Calculated properties

compound  symmetry  functional  remark  formation energy from the elements [eV/atom]
ordered LiI0.25Cl0.25Br0.5  I-4  DFT (r2SCAN)  -  -1.80
HfSe5SnTeZr  Cm  r2SCAN+rVV10+SOC  -  -1.08
PSbSnSr2  P21/m  DFT (r2SCAN)  -  -0.94
Ni2Si2V  I4/mmm  PET-OMat-S (machine-learned potential)  -  -0.40
ordered Hf0.5Ti1.5P  I4mm  DFT (r2SCAN)  -  -1.17
AlTa2W  P4/mmm  optB88-vdW  -  -0.11
CuNb2S6  P-1  DFT-PBEsol  -  -0.58
ZrGa2Ge  P4/mmm  DFT-PBEsol  -  -0.43
AlBIn2P4  Amm2  r2SCAN+D4  doubtful: it includes the strain energy of another functional's geometry  -0.23
AgMg2Sb  Fm-3m  DFT (r2SCAN)  -  -0.11
ordered Pb2TeBr1.5Cl0.5  Cm  r2SCAN+rVV10  -  -0.94
SiSnZn5  P4/mmm  r2SCAN+SOC  -  0.21